compound; space group; system; method; cutoff frequency for 50% of the phonon heat transport [cm^-1]; cutoff frequency for 90% of the phonon heat transport [cm^-1]
rhombohedral YSb5O12; R-3m; evaluated at temperature T = 300 K; DFT-r2SCAN; 76; 620
triclinic Ba2ZnScB3O9; P-1; evaluated at temperature T = 600 K; DFT-r2SCAN; 45; 167
tetragonal NbSiO4; I41/amd; evaluated at temperature T = 600 K; DFT-r2SCAN; 112; 280
InPO4; Pnma; at 600 K; DFT-r2SCAN; 58; 234